Computed values

γ-molybdenum monocarbide (P6̄m2), at a temperature of 600 K; r²SCAN; median mean free path of heat carriers 140 nm; median group speed of heat-conducting phonon modes 4.8 km/s; median phonon lifetime (heat-carrying modes) 28 ps
Ca₃BiN (P6₃/mmc), at a temperature of 600 K; r²SCAN+rVV10; median group velocity of heat-carrying phonons along the direction of lowest thermal conductivity 1.9 km/s; median lifetime of the phonons responsible for heat conduction along the hardest heat-flow direction 7.5 ps
Sr₆AlIr₂O₁₂ (C2/m); r²SCAN; Ir a-axis RMS displacement at 298 K 0.047 Å; RMS atomic displacement (Ir, b axis, 298 K) 0.048 Å; root-mean-square displacement of iridium along the c axis at 298 K 0.053 Å; O a-axis RMS displacement at 298 K 0.090 Å; RMS atomic displacement (O, b axis, 298 K) 0.090 Å; root-mean-square displacement of oxygen along the c axis at 298 K 0.087 Å
Ba7Bi(BO3)6 (R-3); r²SCAN and HSE06; band center of the strongest IR absorption 1132 1/cm; IIR of the strongest band 7691 km/mol; sum of infrared (IR) band intensities 24061 km/mol; highest infrared-active longitudinal optical mode frequency 1329 1/cm